DFT results

Ru (P6₃/mmc), random distribution of Zr on the Ru sublattice, concentration of 3.1 per 100 host sites; GGA-PBEsol; typical nearest-neighbour Zr–Zr separation: 3.70 angstrom; typical interatomic distance from zirconium to the closest ruthenium atom: 2.68 angstrom; typical nearest-neighbour Ru–Ru separation: 2.60 angstrom